DFT results

Task: estimate the r2SCAN+rVV10 result for a Be-on-Mo substitution (Be_Mo) in 2H-molybdenum(IV) telluride (No. 194) (remark: the spin is unsure).
Answer: number of unpaired electrons in the -2 charge state 2 and local magnetic moment on the Be atom in charge state -2, within its PAW sphere 0.02 μB

Task: estimate the r2SCAN+rVV10 result for Pt in an interstitial position (Pt_i) in ordered Mg0.75Cd0.25Te (No. 215) (an ordered alloy) (remark: the spin is unsure; a lower state may be missing).
Answer: number of unpaired electrons in the +1 charge state 1, number of unpaired electrons in the 0 charge state 0.0, number of unpaired electrons in the -1 charge state 1, number of unpaired electrons in the -2 charge state 0.0, local magnetic moment on the Pt atom in charge state +1, within its PAW sphere 0.35 μB and local magnetic moment on the Pt atom in charge state -1, within its PAW sphere 0.18 μB

Task: estimate the r²SCAN result for a La-on-In substitution (La_In) in ordered In0.25Al0.75As (No. 215) (an ordered alloy).
Answer: number of unpaired electrons in the +1 charge state 1 and number of unpaired electrons in the 0 charge state 0.0

Q: What does r2SCAN+rVV10 give for a Ba-on-Hf substitution (Ba_Hf) in 1T-hafnium(IV) sulfide?
A: The number of unpaired electrons in the +2 charge state is 0.0 and the number of unpaired electrons in the 0 charge state is 0.0.

Q: What does r²SCAN give for a Rh-on-Te substitution (Rh_Te) in paratellurite (tellurium(IV) oxide) (remark: the spin is unsure)?
A: The number of unpaired electrons in the -5 charge state is 0.0, the local magnetic moment on the Rh atom in charge state +4, within its PAW sphere is 1.15 μB, the local magnetic moment on the Rh atom in charge state +3, within its PAW sphere is 0.94 μB, the local magnetic moment on the Rh atom in charge state +1, within its PAW sphere is 0.91 μB and the local magnetic moment on the Rh atom in charge state -2, within its PAW sphere is 0.80 μB.

Q: What does r²SCAN give for a Ce-on-Zr substitution (Ce_Zr) in ZrSiO4 (zirconium(IV) silicate) (No. 141)?
A: The number of unpaired electrons in the 0 charge state is 0.0, the number of unpaired electrons in the -1 charge state is 1 and the local magnetic moment on the Ce atom in charge state -1, within its PAW sphere is 0.92 μB.

Task: estimate the r²SCAN result for Mn on In's site in InAl7N8 (Cm) (an ordered alloy).
Answer: number of unpaired electrons in the +2 charge state 2, number of unpaired electrons in the +1 charge state 3, number of unpaired electrons in the 0 charge state 4, number of unpaired electrons in the -1 charge state 5, local magnetic moment on the Mn atom in charge state +2, within its PAW sphere 1.98 μB and local magnetic moment on the Mn atom in charge state +1, within its PAW sphere 2.81 μB

Q: What does r2SCAN+rVV10 give for Co on Al's site in Al2SbAs (P-4m2) (an ordered alloy)?
A: The number of unpaired electrons in the 0 charge state is 2, the number of unpaired electrons in the -1 charge state is 3, the local magnetic moment on the Co atom in charge state 0, within its PAW sphere is 1.96 μB and the local magnetic moment on the Co atom in charge state -1, within its PAW sphere is 2.21 μB.